Crystal  Space group  Method  Volume [Å³ per atom]
Zr-Pt compound Zr5Pt3  P63/mcm  r²SCAN  19.9